DFT results

formula; space group; system; method; density of states within about 0.2 eV of the Fermi level [states/eV per atom]
Ca2RhGeSn(010) surface; C2/m, monoclinic; thickness t = 8.8 Å; DFT (r2SCAN); 0.479